First-principles data

Q: What does r2SCAN+rVV10 give for the reaction Ge-O + HF → Ge-F + H-O of one molecule with one Ge-O bond in amorphous GeO2 (at one 1.73 Å bond picked for a low transition state, with the attacked Ge bonded to 4 O, and the leaving O to 2 Ge at an angle of 130° to the bond, at the transition state) (remark: a learned potential made the glass; other bonds change too; the attacked bond doesn't fully break)?
A: The Bader charge on Ge at the site of attack is 2.50 e, the partial charge (Bader) on the leaving O is -1.31 e, the net Bader charge on the reacting molecule's F is -0.76 e and the QTAIM charge of the transferred H atom is 0.70 e.

Q: What does r2SCAN+rVV10 give for the reaction Ge-S + HF → Ge-F + H-S of one molecule with one Ge-S bond in amorphous GeS2 network (at one 2.27 Å bond picked as typical, with the attacked Ge bonded to 4 S, and the leaving S to 2 Ge at an angle of 82° to the bond, with the molecule beside it, before it reacts) (remark: a learned potential made the glass)?
A: The Bader charge on Ge at the site of attack is 1.37 e, the partial charge (Bader) on the leaving S is -0.77 e, the net Bader charge on the reacting molecule's F is -0.79 e and the QTAIM charge of the transferred H atom is 0.71 e.